DFT results

[HSE06+D3] ZrW2O8 (zirconium tungstate) (P-3m1, #164) (remark: doubtful: the cell is unstable against strain in DFT): c44 = 11.40 GPa, Poisson's ratio ν_H in the Hill approximation = 0.296
[LDA] SnInSe3 (P-1, #2), neutral Sn_i, cell size N_atoms = 30 (remark: doubtful: the average over energy may be far from the value at the Fermi level itself, and can even change the other way): near-Fermi-level density of states (DOS, window half-width ≈ 0.4 eV) = 0.202 states/eV per atom
[PBEsol] Nb2BGe (P63/mmc) (remark: doubtful): near-Fermi-level density of states (DOS, window half-width ≈ 0.4 eV) = 0.454 states/eV per atom
[HSE06] Ca4LaSe5 (I4/mmm), (110) surface, 8.9 Å film: near-Fermi-level density of states (DOS, window half-width ≈ 0.2 eV) = 0.144 states/eV per atom
[HISS] PtNbSi (010) surface (Pnma, #62), d_slab = 9.5 Å: electron work function = 4.7 eV
[PBEsol] Pt2GeBi (Pbcm, #57): formation energy = -0.3 eV/atom
[r2SCAN] YGeS (I4/mmm, #139): formation energy = -1.5 eV/atom
[PBEsol] NbTiO4 (Cm, #8) (remark: doubtful: the result may have an error that comes from the set-up or the analysis): near-Fermi-level density of states (DOS, window half-width ≈ 0.4 eV) = 0.531 states/eV per atom
[PBE0@PBE] K4HgP2 (R-3m), (11-20) surface, 5.6 Å film: electron affinity χ = 1.2 eV
[AM05] Pd3Ca2Sb2 (C2/m, #12), neutral Sb_Ca, relative to the pure elements, supercell of 28 atoms (remark: doubtful: it includes the strain energy of another functional's geometry): formation enthalpy = 1.7 eV
[PBEsol] La3Pd2Ge4 (C2/m): formation energy = -0.9 eV/atom
[PET-OMAD-S (machine-learned potential)] Sn2GeSe6 (C2/m, #12), 2D sheet, number of layers: 1 (remark: doubtful: it includes the strain energy of another functional's geometry): formation energy = -0.3 eV/atom
[TM] Pt3Se4 (I4_1/amd, #141), Cu_Pt (6-fold site), 1 out of 12: near-Fermi-level density of states (DOS, window half-width ≈ 0.4 eV) = 0.400 states/eV per atom
[r²SCAN+D3(BJ)] Sn2TaS4Se2 (C2/m, #12), 2D sheet, number of layers: 2: ⟨d_NN⟩ = 2.535 angstrom, thickness d from the bottommost to the topmost atom = 9.136 angstrom, avg. interlayer spacing = 5.992 angstrom
[HSE06+D3] MgSn3O4 (C2/m), sheet, 2 layers: ⟨d_NN⟩ = 2.086 angstrom, thickness d from the bottommost to the topmost atom = 7.300 angstrom, avg. interlayer spacing = 4.817 angstrom
[HSE06] Mg2YCu9 (R-3m), Au substituting for Cu (site 1 of 3), 11.1% Au: near-Fermi-level density of states (DOS, window half-width ≈ 0.4 eV) = 0.348 states/eV per atom